{"formula": "Ni3Te2", "sg": "P2_1/m, monoclinic", "xc": "WC", "DOS near E_F (about ±0.2 eV) [states/eV per atom]": 0.888}
{"formula": "ZnHgCdTe3", "sg": "Imm2, orthorhombic", "case": "(0 1 0) facet, 6.9 Å film", "xc": "MACE-MPA-0 (machine-learned potential)", "E_surf [J/m²]": 0.16}
{"formula": "NbNi3", "sg": "Pmmn", "case": "(100) surface, 8.5 Å film", "xc": "DFT (PBE)", "WF [eV]": 4.73}
{"formula": "Zn8SeS6O", "sg": "F-43m, cubic", "xc": "DFT (LDA)", "enthalpy of mixing ΔH_mix from the P-43m end members Zn4SeS3 and Zn4S3O [meV/atom]": 23.67}